Simulation summary

At the hybrid DFT (HSE06) level, Cd<sub>2</sub>Mg<sub>4</sub>S<sub>2</sub>Te<sub>3</sub>Se in Cm, No. 8 shows an average distance from Cd to its 4 nearest neighbors of 2.743 Å.